Calculated properties

formula	space group	case	theory	remark	result	lab value
Sn2CoPd2Au	P3m1	-	DFT (PBEsol)	-	C33 201.9 GPa; C44 21.11 GPa; ν_VRH 0.411; longitudinal wave velocity of the polycrystalline aggregate 4.037 km s⁻¹; polycrystalline shear wave velocity 1.568 km s⁻¹; elastic Debye temperature θD 209.6 K	-
C20H16Br2	P-1	at 1.5 GPa	vdW-DF2	-	calculated minimum vertical band gap 3.235 eV	-
chalcopyrite ZnGeAs2	I-42d	at 1 GPa	HSE06 hybrid DFT	-	cell parameter a 5.668 angstrom; c-axis lattice parameter 11.16 angstrom; ρ 5.335 g cm⁻³; ⟨dNN⟩ 2.435 angstrom; minimum first-shell coordination distance d_min of Zn 2.453 angstrom; longest Zn bond length in the first coordination shell 2.453 angstrom	ZnGeAs2 (chalcopyrite, I-42d) at ambient pressure: a = 5.672, c = 11.153 Å (298 K), density 5.32 g/cm³
Pd3Ni3V2	Fmmm	-	optB88-vdW	doubtful: it includes the strain energy of another functional's geometry	formation energy -0.14 eV atom⁻¹	-
PdTi5	P4/mmm	-	LAK	-	near-Fermi-level density of states (DOS, window half-width ≈ 0.2 eV) 1.054 states/eV per atom	-
PbAt2	R-3m	-	r2SCAN+rVV10	-	formation energy -0.83 eV atom⁻¹	-
Ti2Nb2CoAl7	Imm2	-	MS0	doubtful: it includes the strain energy of another functional's geometry	formation energy -0.41 eV atom⁻¹	-
Be3Cd2S3Se2	Imm2	-	HSE06 hybrid DFT	-	calculated band-gap energy 2.78 eV	-
Mo5Ta3	Imm2	-	r2SCAN meta-GGA	-	average volume per atom 16.4 Å3/atom	-
PdRbCsSi2	P3m1	-	DFT-LDA	-	conduction-band effective mass 0.24 m_0	-
TaZr3Se8	R-3m	-	HSE06 hybrid DFT	-	calculated band-gap energy 0.00 eV	-
Mn4RuGe	Cmmm	-	r2SCAN meta-GGA	-	near-Fermi-level density of states (DOS, window half-width ≈ 0.2 eV) 0.726 states/eV per atom; degree of spin polarisation around EF 19.70 %; maximum local spin moment 2.779 Bohr magnetons	-